Compound; System; Functional; Remark; Result
a shorted capacitor of polar (Pca21) Hf0.5Zr0.5O2 (001) between O-ended RuO2(100) electrodes; 8 cation planes thick, ordered alloy, rutile RuO2 strained to fit the film, abrupt single-domain model, polarization counted from cubic fluorite; r²SCAN+rVV10; "not checked against measurements; the film became distorted at an interface"; out-of-plane polarization in the film's middle as a share of the bulk's 64 %
substitutional As atom in the top layer of Mo(100); -; rev-vdW-DF2; "this method missed its lab check on pure metals; run without spin, though it may be magnetic; metastable, as the impurity lies lower away from the site"; "substitution energy (As taken from gaseous AsH3 minus 3/2 H2, Mo returned to solid Mo) -2.83 eV; segregation energy (from the like site 4.6 Å deep, negative if this site is favored) -2.76 eV"